| formula | symmetry | system | theory | result |
|---|---|---|---|---|
| Cu2CaO3 | Cmmm | - | DFT (r2SCAN) | volume 11.8 Å3/atom |
| NaCdI3 | R-3 | +1% biaxial strain in the (0001) plane | GLLB-SC | effective mass of electrons 0.36 m_0 |